Computed values

Crystal, Symmetry, Case, Functional, Remark, Result
Pd2CuIn, P4/mmm, -, DFT-PBEsol, -, formation energy -0.41 eV per atom
AuNiO₂, C2/c, -, DFT-r2SCAN, -, volume 11.6 Å³ per atom
Nb3V2W3, Immm, -, PET-MAD-S 1.6 (machine-learned potential), -, volume 16.3 Å³ per atom
NiCu₃O₆, Cmmm, -, AM05, -, magnetic moment 0.14 μB per atom
La₂Al₂Pb₃Ge, P3m1, uniaxial [112̄0] strain of +1.6%, DFT-PBEsol, -, mean transverse strain -0.620 %
MnFePt₄Ga₂, P4/mmm, -, DFT (LDA), without LO-TO splitting, highest zone-center phonon 257 cm⁻¹
CS₂, Pa3̄, -, PET-OMat-S+D3(BJ) (machine-learned potential), -, bulk modulus 6 GPa
Nb₂WRe₅, Imm2, -, MACE-MPA-0 (machine-learned potential), -, shear modulus (Hill average) 117.0 GPa; Young's modulus (Hill average) 314.6 GPa; Poisson's ratio (Hill average) 0.344; longitudinal speed of sound in a polycrystal 5.368 km/s; transverse speed of sound in a polycrystal 2.615 km/s; elastic Debye temperature 348.7 K